| crystal | space group | system | theory | remark | result |
|---|---|---|---|---|---|
| BiGaO3 | Cm | +2% biaxial strain in the (001) plane | DFT-HSE06 | - | calculated energy band gap 3.64 eV |
| CrAu₃ | Pm3̄m | - | DFT-HSE06 | without LO-TO splitting | highest-frequency Γ mode without LO–TO splitting 183 cm-1 |
| SrGa₃Al | I4mm | - | DFT-r2SCAN | - | atomic volume 21.3 Å³/atom |
| HfNb | Fd3̄m | - | r²SCAN+rVV10 | - | atomic volume 19.6 Å³/atom |
| AgScS2 | P-4m2 | - | DFT-r2SCAN | doubtful | effective mass of electrons 2.55 m₀ |
| RbK₂CuSe₂ | I4/mmm | - | DFT-r2SCAN | - | calculated energy band gap 1.86 eV |
| InTaSe₄ | P2/c | - | DFT-HSE06 | - | formation enthalpy -0.59 eV/atom |
| Al₄PAsSb₂ | Cm | - | DFT-HSE06 | - | harmonic average of the effective mass of holes over crystal directions 0.232 m₀ |
| In2Bi2S5 | P-3m1 | - | SCAN+rVV10 | - | density of states within about 0.2 eV of the Fermi energy 0.221 states/eV per atom |
| A15 V₃Pt | Pm3̄n | +0.75% uniaxial strain along [110] | DFT-HSE06 | - | lowest ω_opt(Γ) (< 0 if imaginary) 116.8 cm-1 |
| Sc3Rh2Pt | P4/mmm | - | DFT-HSE06 | - | calculated energy band gap 0.00 eV |
| Pd₆Ge₂Si | P6̄ | - | SOGGA | - | calculated energy band gap 0.00 eV |
| MoRu₂Cu | I4/mmm | - | DFT-PBEsol | - | orientation-averaged ρλ product 6.486 10⁻¹⁶ Ω m²; resistivity–mean free path product in the basal plane 6.782 10⁻¹⁶ Ω m²; ρ × λ parallel to the c axis 5.966 10⁻¹⁶ Ω m²; Poisson's ratio from the Hill-averaged bulk and shear moduli 0.345; vL (polycrystal) 6.051 km/s; polycrystalline shear wave velocity 2.941 km/s |
| BeAl₂SiN₄ | I4̄2m | - | DFT-PBEsol | - | lowest ω_opt(Γ) (< 0 if imaginary) 366.9 cm-1; average ε∞ 4.628; directionally averaged long-wavelength refractive index 2.151; optical birefringence (extraordinary minus ordinary) 0.000 |
| TiAuAl | F-43m | - | LAK | - | formation enthalpy -0.42 eV/atom |
| CsRb₂AuC₄N₄ | Cc | - | PET-MAD-S 1.6 (machine-learned potential) | - | Hill-averaged shear modulus GH 4.76 GPa; VRH-averaged elastic modulus E 12.93 GPa; max. Γ phonon freq. (computed cell) 2136 cm-1; enthalpy of mixing ΔH_mix from the R3c end members Cs₃AuC₄N₄ and Rb₃AuC₄N₄ 2.135 meV per atom; Poisson's ratio from the Hill-averaged bulk and shear moduli 0.357; vL (polycrystal) 2.453 km/s |